Computed values

According to r2SCAN, Al5 Bi2 P1 Sb2 [R3m, No. 160] has a minimum optical phonon frequency ω_min at the Γ point (imaginary modes negative) of 30.78 cm⁻¹.